crystal & system & theory & remark & log10 of the forward rate constant in s⁻¹ at 200 °C & log10 of the forward rate constant in s⁻¹ at 300 °C & log10 of the forward rate constant in s⁻¹ at 400 °C \\
\hline
reaction MoCp(CO)2(NO)* → Mo(cyclo[CCHCHCHCH])(CO)2(NO)* + H* on Mo(110) precovered with 9.1 CO per nm² & in-plane cell area 1.75 nm² & harmonic transition-state theory on r2SCAN+rVV10//rev-vdW-DF2 & the same calculation in rev-vdW-DF2 missed its lab check on clean surfaces' barriers; an adsorbed state may be short-lived; the barrier may be too high, as the path starts above the reactants' lowest state; the layer rearranges into a higher form than its reference, and a lower one may exist; may be too fast, as any rise to the separated fragments isn't counted & -14.8 & -10.0 & -6.7 \\